Calculated properties

[r²SCAN+rVV10] K2Ag2PaSe4 [C2/m]: electron DOS mass mde = 5.1 m_e, CB effective density of states at 300 K = 2.8e+20 per cm³, gap to the next-higher conduction band in the same spin channel = 0.12 eV, mh* (DOS) = 20 m_e, Nv at 300 K = 2.3e+21 per cm³, VB1–VB2 splitting in the spin channel of the VBM = 0.79 eV
[r2SCAN meta-GGA] TlSnF7 [P2_1/c]: second-order elastic constant C46 = -15.2 GPa
[r²SCAN+rVV10 shifted to the HSE06 gap] Ba(OH)2·3H2O [Pnma]: energy at which direct absorption first reaches 1 per micrometre = 6.91 eV, calculated E_onset − Eg = 0.17 eV, energy at which direct absorption first reaches 10 per micrometre = 7.92 eV, optical absorption coefficient for vertical transitions at a wavelength of 589 nm = 0.00 per μm, ideal solar cell efficiency for a 0.5 μm thick absorber with direct absorption only = 0.0 %
[r²SCAN+U] Mn2ZrTaO8 [Cmmm]: total magnetic moment per atom = 0.00 μB/atom